With DFT (r2SCAN), we obtain for a neutral Al-on-Rh antisite in LiRhAl2 (Fm-3m) (32-atom cell) a mean outward displacement of first-shell atoms from the defect site of 0.094 angstrom and a displacement d_max of the most displaced host atom of 0.094 angstrom.
Calculations on a neutral missing Al atom in In3AlO6 (R3) (40-site supercell) with DFT (PBE) yield a total magnetic moment per cell of 3 Bohr magnetons and a maximum local spin moment of 0.314 Bohr magnetons.
Calculations on Fe substituting for Mn (site 1 of 2) in Cs2Mn3S4 (Ibam) (16.7% Fe doping) with DFT (PBEsol) (remark: not the ground state) yield a total magnetic moment per cell of 27 Bohr magnetons and a maximum local spin moment of 4.184 Bohr magnetons.
With DFT (r2SCAN), we obtain for a neutral N self-interstitial in Hf2N2S (Immm) (25-site supercell) a calculated largest gap near E_F of 1.725 eV and a calculated HOMO-LUMO energy gap ΔE_HL of 0.693 eV.
Calculations on the (100) surface of Si5CGe4 (Imm2) (7.5 Å film) with PBEsol0 yield an IP of 5.4 eV.
Calculations on a neutral missing In atom in 2H-CuInO2 (32-site supercell) with DFT (PBE) yield a mean outward displacement of first-shell atoms from the defect site of 0.207 angstrom and a displacement d_max of the most displaced host atom of 0.272 angstrom.
With DFT (PBEsol), we obtain for Cd substituting for In (site 4 of 4) in a sheet of In4Se3S (25% Cd doping) (remark: doubtful) an electron work function of 5.8 eV.
Calculations on MoCrAl (I4mm) with DFT (PBE) (remark: doubtful; without LO-TO splitting) yield an ω_max(Γ) of 350 1/cm.
With vdW-DF-cx, we obtain for In substituting for Cu in BaLaCuBO5 (P4bm) (1 in every 4 substituted) (remark: doubtful: it includes the strain energy of another functional's geometry) an energy of substitution of -0.9 eV.
With rev-vdW-DF2, we obtain for an isolated sheet of GeSb2Se2Te2 (R3m) (2L) (remark: doubtful) an electron work function of 5.9 eV.
Calculations on Ga substituting for Si in A15 Cr3Si (1 in every 8 substituted) with DFT (PBE) (remark: doubtful: it includes the strain energy of another functional's geometry) yield an energy of substitution of 1.2 eV.
Calculations on Bi2ScSbS3Te3 (Cm) with DFT (LDA) (remark: doubtful: it includes the strain energy of another functional's geometry) yield an E_form of -0.6 eV/atom.
With AM05, we obtain for Nb substituting for W (site 2 of 2) in WMoN2 (P3m1) (1 in 8) a density of states N(E) averaged over approximately E_F ± 0.4 eV of 0.414 states/eV per atom.
Calculations on a (001)-cut slab of Co2Pd (thickness ≈ 12 Å, indexed as {110} in the underlying cubic cell) with DFT (PBEsol) yield a magnetic moment per atom of 1.3 μ_B/atom.
Calculations on a (0 0 1) slab of eta-AuSn4 (Ccce) (9.8 Å thick) with DFT (PBEsol) yield an electron work function of 4.4 eV.
Calculations on Sb substituting for Se (site 1 of 6) in PdTaNbSe6 (Cm) (1 in every 30 substituted) with rVV10 yield a density of states N(E) averaged over approximately E_F ± 0.4 eV of 0.279 states/eV per atom.